DFT results

| Compound | Symmetry | System | Functional | Result |
|---|---|---|---|---|
| ordered Si0.5Sn0.5 | P3m1 | biaxially strained by +1.5% in the (0001) plane | WC | near-Fermi-level density of states (DOS, window half-width ≈ 0.2 eV) 0.160 states/eV per atom |
| Cu3Cd | Pmmm | - | PBEsol | near-Fermi-level density of states (DOS, window half-width ≈ 0.2 eV) 0.299 states/eV per atom; average band velocity magnitude at EF 10.60 10⁵ m/s |
| ZrW2TiSi4 | Pmm2 | P = 8 GPa | LAK | near-Fermi-level density of states (DOS, window half-width ≈ 0.2 eV) 0.336 states/eV per atom |
| CoPt3GeSi3 | Pm | +0.75% uniaxial strain parallel to [100] | revPBE | near-Fermi-level density of states (DOS, window half-width ≈ 0.2 eV) 0.300 states/eV per atom |
| TaPtS3Se | - | 2D sheet, -1% equibiaxial in-plane strain | PBE | near-Fermi-level density of states (DOS, window half-width ≈ 0.2 eV) 0.607 states/eV per atom |
| body-centered cubic Mo | - | - | LAK | near-Fermi-level density of states (DOS, window half-width ≈ 0.2 eV) 0.533 states/eV per atom; average band velocity magnitude at EF 8.226 10⁵ m/s |
| CaSnS3 | P4mm | - | MS2 | near-Fermi-level density of states (DOS, window half-width ≈ 0.2 eV) 0.128 states/eV per atom |
| hexagonal YPdAl | P-62m | - | r2SCAN | near-Fermi-level density of states (DOS, window half-width ≈ 0.2 eV) 0.691 states/eV per atom |